Simulation summary

Formula  System  Functional  Remark  Result
La-doped rutile TiO2 with 2 La replacing Ti and 1 O vacancy per 8 formula units  most energetically favorable configuration examined, (110) film with +2% biaxial misfit strain, symmetry P1  PBEsol  not checked against measurements; the rutile cell is partly reconstructed; for one orientation of the dopants  lowest Γ-point optical phonon frequency (23-atom cell, no LO-TO splitting) 74 cm-1; Gamma-point frequency of the top optical branch (23-atom cell, nonanalytic term omitted) 834 cm-1
rutile TiO2 with 1 Ti replaced by Zr in a supercell of 8 formula units  film orientation: (001), biaxial strain: -2%, SG: C2/m  PBEsol  not checked against measurements  lowest Γ-point optical phonon frequency (24-atom cell, no LO-TO splitting) 20 cm-1; Gamma-point frequency of the top optical branch (24-atom cell, nonanalytic term omitted) 834 cm-1
perovskite SrTiO3:La,Al (1 La_Sr + 1 Al_Ti per 4 f.u.)  most energetically favorable configuration examined, (110) film with +2% biaxial misfit strain, symmetry P1  PBEsol  not checked against measurements; for one orientation of the dopants  lowest Γ-point optical phonon frequency (20-atom cell, no LO-TO splitting) 56 cm-1; Gamma-point frequency of the top optical branch (20-atom cell, nonanalytic term omitted) 782 cm-1
rutile TiO2 codoped with 2 La_Ti and 1 W_Ti per 8 f.u.  lowest-energy configuration found, zero stress, space group P1  PBEsol  not checked against measurements; the rutile cell is partly reconstructed  lowest Γ-point optical phonon frequency (24-atom cell, no LO-TO splitting) 72 cm-1; Gamma-point frequency of the top optical branch (24-atom cell, nonanalytic term omitted) 875 cm-1
Si-doped BaTiO3 perovskite (1 Si replacing Ti per 8 f.u.)  stress-free, space group Cm  PBEsol  not checked against measurements; functionals give different space groups  lowest Γ-point optical phonon frequency (40-atom cell, no LO-TO splitting) 72 cm-1; Gamma-point frequency of the top optical branch (40-atom cell, nonanalytic term omitted) 779 cm-1
rutile TiO2 codoped with 2 Ga_Ti and 2 Sb_Ti per 8 f.u.  lowest arrangement found, stress-free, space group Cmmm  PBEsol  not checked against measurements  lowest Γ-point optical phonon frequency (24-atom cell, no LO-TO splitting) 92 cm-1; Gamma-point frequency of the top optical branch (24-atom cell, nonanalytic term omitted) 776 cm-1
rutile TiO2 supercell (8 formula units) with 1 Al substituting for Ti and 1 F for O  (101) film strained to lattice-match RuO2, minimum-energy configuration among those sampled, P1 space group  PBEsol  not checked against measurements; for one orientation of the dopants  lowest Γ-point optical phonon frequency (24-atom cell, no LO-TO splitting) 71 cm-1; Gamma-point frequency of the top optical branch (24-atom cell, nonanalytic term omitted) 824 cm-1
B-doped rutile TiO2 with 2 B replacing Ti and 1 O vacancy per 12 formula units  lowest-energy configuration found, zero stress, space group P1  PBEsol  not checked against measurements; the rutile cell is partly reconstructed; the rutile cell can't hold a distortion that may lower it  lowest Γ-point optical phonon frequency (35-atom cell, no LO-TO splitting) 79 cm-1; Gamma-point frequency of the top optical branch (35-atom cell, nonanalytic term omitted) 1193 cm-1
perovskite CaTiO3 supercell of 8 formula units with 2 Ti replaced by Ta and 1 Ca removed  lowest-energy configuration found, zero stress, space group P1  PBEsol  not checked against measurements  lowest Γ-point optical phonon frequency (39-atom cell, no LO-TO splitting) 74 cm-1; Gamma-point frequency of the top optical branch (39-atom cell, nonanalytic term omitted) 850 cm-1
perovskite polymorph of BaTiO3  film orientation: (001), biaxial strain: -2%, SG: P4mm  PBEsol  not checked against measurements  lowest Γ-point optical phonon frequency (20-atom cell, no LO-TO splitting) 92 cm-1; Gamma-point frequency of the top optical branch (20-atom cell, nonanalytic term omitted) 782 cm-1
perovskite BaTiO3 with 2 Zr for Ti in 8 formula units  one quasi-random cell, stress-free, space group Cm  PBEsol  not checked against measurements  lowest Γ-point optical phonon frequency (40-atom cell, no LO-TO splitting) 86 cm-1; Gamma-point frequency of the top optical branch (40-atom cell, nonanalytic term omitted) 808 cm-1
RP Ca3Zr2O7  (001) film at 0% biaxial strain, space group Cmc21  PBEsol  not checked against measurements  lowest Γ-point optical phonon frequency (24-atom cell, no LO-TO splitting) 87 cm-1; Gamma-point frequency of the top optical branch (24-atom cell, nonanalytic term omitted) 745 cm-1
anatase modification of TiO2  film orientation: (112), biaxial strain: -2%, SG: C2/c  PBEsol  not checked against measurements  lowest Γ-point optical phonon frequency (24-atom cell, no LO-TO splitting) 70 cm-1; Gamma-point frequency of the top optical branch (24-atom cell, nonanalytic term omitted) 823 cm-1
RP Sr2HfO4  space group P42/ncm, zero stress  PBEsol  not checked against measurements  lowest Γ-point optical phonon frequency (28-atom cell, no LO-TO splitting) 44 cm-1; Gamma-point frequency of the top optical branch (28-atom cell, nonanalytic term omitted) 816 cm-1
perovskite polymorph of SrTiO3  coherent (111) epilayer on LaNiO3 substrate, SG C2/m  PBEsol  not checked against measurements  lowest Γ-point optical phonon frequency (20-atom cell, no LO-TO splitting) 46 cm-1; Gamma-point frequency of the top optical branch (20-atom cell, nonanalytic term omitted) 851 cm-1
perovskite SrTiO3 with 4 Ca for Sr in 8 formula units  one quasi-random cell, (110) film at 0% biaxial strain, space group Pm  PBEsol  not checked against measurements; for one orientation of the dopants  lowest Γ-point optical phonon frequency (40-atom cell, no LO-TO splitting) 40 cm-1; Gamma-point frequency of the top optical branch (40-atom cell, nonanalytic term omitted) 811 cm-1